Simulation summary

We ran VASP (PBEsol with hybrid band edges) on GeO2, doped with 10^17.5 cm⁻³ Al, grown at 475 °C with anion share 1 and found that its Fermi level at 300 K is 0.636 eV, its acceptor level is 0.313 eV, its log10 of the compensating charge per cm³ is 17.2 and its supersaturation is 0.262 eV.